crystal; system; method; shortest bond from adsorbate C to surface Mo [Å]; shortest bond from adsorbate H to surface Mo [Å]; C-H bond length within the adsorbate [Å]; C-O bond length within the adsorbate [Å]; O-H bond length within the adsorbate [Å]
CHOH adsorbed on Mo(110) already carrying 5.3 Cl adatoms per square nanometre; periodic surface cell of 1.12 square nanometres; rev-vdW-DF2; 2.18; 1.86; 1.20; 1.39; 0.98